Computed values

formula  space group  case  measured  functional  remark  electron affinity (EA) [eV]
La$_6$S$_{14}$Ti$_3$(10-10)  P3, #143  outermost layer S, subsurface S, La, TiS and S, from the bulk band edges  -  r2SCAN  -  3.89
C$_2$O$_6$Ti(001)  P2$_1$/c, #14  outermost layer a half-occupied layer of O, subsurface C, 2 O, Ti, 2 O, C and 2 O, from the bulk band edges  -  r2SCAN  -  6.22
Mn$_2$Na$_{14}$O$_9$(2-1-11)  P-3, #147  outermost layer Na, subsurface Na and Na$_3$Mn, from the bulk band edges  -  r2SCAN+U  -  1.14
SiO2  Cc  (110) surface, ending in O over SiO, from the bulk band edges  SiO2 (amorphous): electron affinity 0.9 eV (298 K)  HSE06  -  4.49
cubic Br$_6$K$_2$Pt(110)  Fm-3m, #225  outermost layer 2 Br, subsurface K$_2$PtBr$_2$, from the bulk band edges  -  r2SCAN+rVV10  -  5.65
Al$_7$InN$_8$(001)  Cm, #8  outermost layer InAlN$_2$, subsurface Al$_2$N$_2$, from the bulk band edges  -  r2SCAN  -  1.77
CaGeO$_8$P$_2$(20-1)  C2/c, #15  outermost layer a half-occupied layer of CaO$_2$, subsurface 2 O, P, GeO$_2$, P, 2 O, CaO$_2$ and 2 O, from the bulk band edges  -  r2SCAN  -  3.09
Mg6HfS8  Fm-3m  (210) surface, ending in Mg2HfS4 over Mg4S4, from the bulk band edges  -  HSE06  -  3.09
GeO$_6$S$_2$(10-1)  P2$_1$/c, #14  outermost layer O, subsurface O, from the bulk band edges  -  HSE06  -  4.50
C$_4$H$_4$BrCsN$_2$O$_3$(001)  P2$_1$/c, #14  outermost layer H, subsurface O, from the bulk band edges  -  HSE06  -  1.93
O$_9$Pb$_3$Ti$_2$Zr(010)  Pmm2, #25  outermost layer a half-occupied layer of PbO, subsurface TiO$_2$, PbO and ZrO$_2$, from the bulk band edges  -  r2SCAN  -  2.86
half-Heusler NiSbTb(111)  F-43m, #216  outermost layer Sb, subsurface Ni, from the bulk band edges  -  r2SCAN  4f levels left out  4.68
NZP-type BaO$_{24}$P$_6$Ti$_4$(0001)  -  outermost layer Ti, subsurface 3 O, from the bulk band edges  -  HSE06  -  1.13
Cu2MgSiTeSe3  Cm  (001) surface, ending in half a plane of Cu over 2 Se, from the bulk band edges  -  r2SCAN  -  3.67
BiCaO$_5$P(010)  P-1, #2  outermost layer O, subsurface P, from the bulk band edges  -  r2SCAN  -  3.64
AgAlSe$_2$(01-18)  R-3m, #166  outermost layer Se, subsurface AgAl, from the bulk band edges  -  HSE06  -  4.81
HgRbSbSe$_3$(111)  P2$_1$/c, #14  outermost layer RbHgSe, subsurface Se, from the bulk band edges  -  HSE06  -  3.34
Ca$_2$NiO$_6$Ru(001)  C2/m, #12  outermost layer a half-occupied layer of Ni, subsurface O, from the bulk band edges  -  r2SCAN  -  4.28
Sr6Si2O  P21/c  (010) surface, ending in Sr over Sr and Si, from the bulk band edges  -  HSE06  -  1.49
Na$_2$O$_3$Te(011)  P2$_1$/c, #14  outermost layer O, subsurface Te, from the bulk band edges  -  HSE06  -  1.43
alpha-ClCs(110)  Pm-3m, #221  outermost layer ClCs, subsurface ClCs, from the bulk band edges  -  r2SCAN+rVV10  -  0.25
BaSrHfSnO6  F-43m  (110) surface, ending in half a plane of O over BaSrHfSnO2, from the bulk band edges  -  r2SCAN  -  1.76
B$_6$Ba$_2$MgO$_{12}$(01-15)  R-3, #148  outermost layer 2 O, subsurface O, from the bulk band edges  -  HSE06  -  0.49
CsGdS$_4$Si(001)  P2$_1$2$_1$2$_1$, #19  outermost layer Cs, subsurface S, from the bulk band edges  -  HSE06  -  0.50